| crystal | symmetry | theory | result |
|---|---|---|---|
| Hf2Sb3Zr3 | P63/mcm, No. 193 | r²SCAN | occupation n_5p per Sb atom 3.5; centre of gravity of the occupied Sb 5p states with respect to the Fermi energy -4.11 eV |
| BaSrYCu4O8 | Amm2 | r²SCAN | Ba 5d projected DOS at the Fermi level (states/eV per Ba atom) 0.012; Sr 4d projected DOS at the Fermi level (states/eV per Sr atom) 0.012; Y 4d projected DOS at the Fermi level (states/eV per Y atom) 0.006; Cu 3d projected DOS at the Fermi level (states/eV per Cu atom) 0.27; O 2p projected DOS at the Fermi level (states/eV per O atom) 0.13 |
| CuK4NaO2S | P4/mmm, No. 123 | r2SCAN+rVV10 shifted to the HSE06 gap | long-wavelength index of refraction 1.73; electronic part of the relative permittivity (ε_el) 2.98; optical constant n at 589 nm 1.79; optical anisotropy Δn in the long-wavelength limit 0.018; birefringence at a wavelength of 589 nm 0.025; direct-transition absorption onset at α = 1 × 10⁴ cm⁻¹ 3.23 eV |
| AgPbTm | P-62m, No. 189 | r²SCAN | ε′(633 nm) 11; imaginary part of the dielectric function at 633 nm 21 |